Within r2SCAN+U+rVV10, Cl₄MoZn (Cm) is found to have a largest atomic magnetic moment of 2.55 μ_B, a μ0M of 0.00 T and an E(lowest non-FM order) − E(FM) of -535 meV per magnetic atom.

Within r2SCAN, CaAu2 (Imma) is found to have a formation energy per atom of -0.8 eV atom⁻¹.

YFe2O4 (R-3m) was studied in r2SCAN+rVV10, where its formation energy per atom equals -2.4 eV atom⁻¹.

B₂CoGdIr₂ (P6₂22) was studied in r2SCAN (remark: the magnetic order is undecided), where its magnetic moment per atom equals 1.0 μ_B/atom.

NiO₆OsSr (P312) was studied in r2SCAN+U, where its calculated electronic band gap equals 0.4 eV.

AsP₂Y₄ (I-42d) was studied in r2SCAN, where its calculated electronic band gap equals 0.0 eV.

F₃Lu (R-3) was studied in HSE06+D3, where its calculated electronic band gap equals 8.7 eV.

Within r2SCANh, H₆MgSr₂ (Fm-3m) is found to have a formation energy per atom of -0.5 eV atom⁻¹.